Crystal & Case & Functional & Remark & Voronoi atomic spin population ρ [electrons] \\
\hline
monoclinic HfO2 & pair made of a W substitutional on Hf and a Zr substitutional on Hf (WHf–ZrHf), charge +1, spin 1/2, about C1 symmetry, nucleus: Hf with 7 O at 2.03 to 2.24 Å, 3.3 Å from the atom with the most spin & PBEsol on HSE06 geometries & - & 0.002 \\
4H-SiC & pair made of a Sc substitutional on Si and interstitial O (Sc_Si–O_i), 4H polytype, charge +1, spin 1, on the quasi-cubic site of Si, about C1 symmetry, nucleus: C with 3 Si at 1.85 to 1.88 Å and 1 Sc at 2.13 Å, 3.68 Å from the atom with the most spin & r2SCAN on HSE06 geometries & the ground state is unsure & 0.432 \\